DFT results

Compound & Case & Theory & Remark & E$_{seg}$^FS (substitutional site in bulk Cu → most stable site on either fracture surface, negative = bound) [eV] \\
\hline
Al at the Cu Σ3 (111)[1$\bar{1}$0] symmetric tilt GB (fcc) & one solute atom per 0.66 nm² & r²SCAN & not checked against measurements & -0.18 \\